First-principles data

formula; space group; theory; ΔE_mix vs. I-43d Si3N4 and I-43d Ge3N4 [meV atom⁻¹]
ordered Si0.5Ge2.5N4; #82; LDA; 1.336